- AgAl (space group Pm): r2SCAN+SOC average DOS within approximately ±0.2 eV of the Fermi level 0.269 states/eV per atom